a-InGaZnO₄ (low density, 5.24 g/cc), O atom (neighbours Ga at 1.87 Å (which has 4 O), Ga at 1.88 Å (4 O), In at 2.20 Å (5 O)), quenched structure 8, no defects, broadening of 1 eV, energy axis shifted so the ZnO peak matches experiment | r²SCAN with half a core hole (remark: such values missed their lab check; a learned potential made the glass) | O K-edge onset energy (σ = 0.25 Mb) 532.08 eV | center of mass of the O K-edge XAS spectrum between 528 and 548 eV 538.80 eV | photon energy of the 1st of 3 absorption maxima at the oxygen K edge 535.2 eV | absorption peak position E_peak at the O K edge (peak 2 of 3) 538.2 eV | energy position of peak 3 of 3 in the O K-edge absorption spectrum 546.0 eV
amorphous oxide with a metal composition of In:Ga:Zn = 2:3:1, O atom (neighbours Ga at 1.91 Å (which has 4 O), Ga at 2.12 Å (4 O), In at 2.15 Å (5 O), In at 2.57 Å (6 O); 2.4 Å from the defect) at an O vacancy (charge 0; the missing O was bonded to 2 In and 2 Ga; nearest metals In at 1.9 Å, Ga at 1.9 Å, Ga at 2.4 Å, In at 2.4 Å and In at 3.6 Å), convolved with a 1 eV broadening function, energies calibrated on the observed peak of ZnO | r²SCAN with half a core hole (remark: such values missed their lab check; a learned potential made the glass) | O K-edge onset energy (σ = 0.25 Mb) 531.53 eV | center of mass of the O K-edge XAS spectrum between 528 and 548 eV 538.08 eV | photon energy of the 1st of 3 absorption maxima at the oxygen K edge 533.3 eV | absorption peak position E_peak at the O K edge (peak 2 of 3) 536.9 eV | energy position of peak 3 of 3 in the O K-edge absorption spectrum 538.5 eV